Simulation summary

Compound; Space group; experiment; Theory; Remark; Result
MgZn₂BeTe₄; Pc; -; DFT-HSE06; -; "calculated smallest direct gap 2.79 eV; bandgap calculated with spin–orbit coupling (SOC) 2.51 eV"
InBH₄; F-43m; -; DFT-HSE06; -; calculated smallest direct gap 3.81 eV
LiGdCl₄; I4₁/a; -; DFT-HSE06; -; calculated smallest direct gap 5.81 eV
zinc tantalate; P4₂/mnm; ZnTa2O6 (Pbcn): band gap 4.36 eV; DFT-HSE06; -; "calculated smallest direct gap 4.51 eV; density 8.40 g/cm3; ΔE vs. competing phases 5 meV atom⁻¹"
ZnGaPS; R3m; -; DFT-HSE06; -; calculated smallest direct gap 2.90 eV
Rb₂InGaTe₄; I-42m; -; DFT-HSE06; -; "calculated smallest direct gap 2.00 eV; bandgap calculated with spin–orbit coupling (SOC) 1.41 eV"
samarium pyrogermanate pyrochlore; -; -; DFT-HSE06; 4f levels left out; "calculated smallest direct gap 4.91 eV; bandgap calculated with spin–orbit coupling (SOC) 4.73 eV"
Zn₂Be₂SeS₃; Pmn2₁; -; DFT-HSE06; -; calculated smallest direct gap 4.21 eV
La₃MnW₅ReO₂₄; P1; -; DFT-HSE06; -; calculated smallest direct gap 3.48 eV
SrTh₂N₃F; R-3m; -; DFT-HSE06; -; "calculated smallest direct gap 2.87 eV; bandgap calculated with spin–orbit coupling (SOC) 2.14 eV"
Na2HgSn2F12; R-3; -; r2SCAN+rVV10; -; calculated smallest direct gap 3.82 eV
Cu₂SiO₃; P222₁; -; DFT-HSE06; -; calculated smallest direct gap 3.50 eV
Gd₅Ru₂O₁₂; C2/m; -; DFT-HSE06; -; calculated smallest direct gap 2.11 eV
ordered Ge₀.₂₅Si₀.₇₅; R-3m; -; DFT-HSE06; -; "calculated smallest direct gap 0.95 eV; bandgap calculated with spin–orbit coupling (SOC) 0.91 eV; density 3.14 g/cm3; ΔE vs. competing phases 9 meV atom⁻¹"
LiCuZnSiS₄; P-42₁m; -; DFT-r2SCAN; -; calculated smallest direct gap 2.06 eV
Cd₂SnSF₄; R-3m; -; DFT-r2SCAN; -; calculated smallest direct gap 2.22 eV